Computed values

rhombohedral CaLaSe2 (R-3m) by r2SCAN meta-GGA -> formation energy -2.24 eV per atom
orthorhombic Zr4PdZn (Cmmm) by GGA-PBEsol -> formation energy -0.34 eV per atom
In5P2AsSb2 (I-4m2) by DFT-LDA -> formation energy -0.13 eV per atom
ScY2AlO6 (C2/m) by GGA-PBEsol -> formation energy -3.47 eV per atom
W4PdSi5 (P4/mmm) by r2SCAN meta-GGA -> formation energy 0.09 eV per atom
CdHg3Zn2Se6 (P1) by GGA-PBEsol -> formation energy -0.41 eV per atom
Ba4ClF7 (Pm) by DFT-LDA (remark: doubtful: it includes the strain energy of another functional's geometry) -> formation energy -3.82 eV per atom
rhombohedral CuPtO3 (R-3) by LAK (remark: doubtful: it includes the strain energy of another functional's geometry) -> formation energy -0.72 eV per atom
trigonal HfPt2S5Se (P3m1) by r2SCAN+D3(BJ) -> formation energy -0.96 eV per atom
monoclinic CaBiSe3 (C2/m) by DFT-LDA -> formation energy -0.89 eV per atom
tetragonal aluminum niobate (I41md) by GGA-PBEsol -> formation energy -2.89 eV per atom
orthorhombic Sc4YN5 (Immm) by PET-OMAD-S (machine-learned potential) -> formation energy -2.02 eV per atom
cubic OsPdBi (F-43m) by r2SCAN meta-GGA -> formation energy 0.82 eV per atom
cubic MgYPt4 (F-43m) by mBEEF -> formation energy -1.07 eV per atom
orthorhombic TaWMo2N4 (Pmm2) by PET-MAD-S 1.6 (machine-learned potential) -> formation energy -0.59 eV per atom
Ta2AlSn3 (Fmm2) by PET-OMat-S (machine-learned potential) -> formation energy 0.07 eV per atom
HfW2TiO8 (Imm2) by LAK (remark: doubtful: it includes the strain energy of another functional's geometry) -> formation energy -2.76 eV per atom
cubic gallium selenide (Fm-3m) by r2SCAN meta-GGA -> formation energy -0.39 eV per atom; vs measured: GaSe (phase not stated): formation enthalpy = -38.5 kcal/mol, or -0.835 eV/atom (298 K)
BeCd4SeTe4 (Imm2) by GGA-PBEsol -> formation energy -0.37 eV per atom
TiNiSi (P63mc) by PET-OMat-S (machine-learned potential) -> formation energy -0.78 eV per atom
Sr2CaRuSe6 (I4/m) by GGA-PBEsol -> formation energy -1.09 eV per atom
orthorhombic In2STe2 (Imm2) by WC -> formation energy -0.34 eV per atom
tetragonal Zr2RhNiCu2Al2 (P-4m2) by GGA-PBEsol -> formation energy -0.56 eV per atom
Cd4ZnS5 (I-4m2) by r2SCAN meta-GGA -> formation energy -0.85 eV per atom
CaPtMnSi2 (I-4m2) by r2SCAN+rVV10 -> formation energy -0.79 eV per atom
hexagonal BaCdPH (P63mc) by LDA+SOC (remark: doubtful: it includes the strain energy of another functional's geometry) -> formation energy -0.69 eV per atom
hexagonal YRuP (P-62m) by GGA-PBEsol -> formation energy -1.15 eV per atom
Rb2Na2HgAs2 (R-3m) by mBEEF -> formation energy -0.49 eV per atom
trigonal Ni3Ga2Al (P-3m1) by SCAN+rVV10 -> formation energy -0.53 eV per atom
Al2InP3 (P6322) by SCAN (remark: doubtful: it includes the strain energy of another functional's geometry) -> formation energy -0.21 eV per atom
rhombohedral Na2TiTeO6 (R3) by r2SCAN meta-GGA -> formation energy -2.13 eV per atom
orthorhombic TaMo (Imma) by r2SCAN meta-GGA -> formation energy -0.19 eV per atom